r²SCAN run on cubic iridium in Fm-3m, #225, cleavage along a (111) plane doped with Fe at Ir sites, iron sheet concentration 3.91/nm², equivalent to 1 in every 4 primitive planar cells, neutral supercell, split at an interlayer distance of 2.22 Å finished: unrelaxed separation energy at an opening displacement of 0.25 Å = 0.541 J m⁻², unrelaxed separation energy at an opening displacement of 0.45 Å = 1.338 J m⁻², unrelaxed separation energy at an opening displacement of 0.65 Å = 2.152 J m⁻², unrelaxed separation energy at an opening displacement of 0.9 Å = 3.028 J m⁻², unrelaxed separation energy at an opening displacement of 1.4 Å = 4.177 J m⁻², unrelaxed separation energy at an opening displacement of 2.2 Å = 4.916 J m⁻²
r²SCAN run on hexagonal aluminium nitride in P63mc, #186, brittle cleavage on a (10-10) plane containing an interstitial nickel layer, B4 structure, planar density of nickel atoms 1.62/nm², equivalent to 1 in 4 primitive cells of the plane, zero net cell charge, atomic layers 1.79 Å apart at the cleavage plane, each half ending in Al and N finished: energy per unit area to pull the two halves far apart without relaxation = 5.495 J m⁻²
r²SCAN run on cubic molybdenum in Im-3m, #229, cleavage along a (100) plane doped with W at Mo sites, tungsten sheet concentration 2.52/nm², equivalent to 1 in every 4 primitive planar cells, neutral supercell, split at an interlayer distance of 1.58 Å (remark: r2SCAN probably overstates the clean faces' magnetism) finished: energy per unit area to pull the two halves far apart without relaxation = 7.790 J m⁻²